Computed values

With r2SCAN, we obtain for 3C-carborundum (+1.5% biaxial strain in the (110) plane) a lowest zone-center optical phonon frequency (negative if imaginary) of 761.9 1/cm.